First-principles data

| Formula | Space group | Case | Method | Remark | Theoretical maximum bandgap in the neighbourhood of the Fermi energy [eV] | Theoretical HOMO-LUMO energy gap ΔEHL [eV] |
|---|---|---|---|---|---|---|
| Rb3BAs2 | C2/c | Ga substituting for B, 12.5% Ga | DD-RSH-CAM+SOC | doubtful: differences from other cells or methods may come from unequal k-meshes, smearings or other settings | 2.543 | 2.543 |
| Ga3BNP3 | Amm2 | neutral P vacancy (next to 2 B), 32-atom cell | DFT-HSE06 | - | 0.696 | 0.000 |
| SnGe4SSe4 | Cm | neutral Se vacancy (site 4 of 4), 30-atom cell | DFT-r2SCAN | doubtful: it relaxed to a cell whose proportions differ from the given one's by over 8% | 0.616 | 0.616 |
| Mg2SnSiN4 | P21 | - | DFT-HSE06 | - | 3.670 | 3.670 |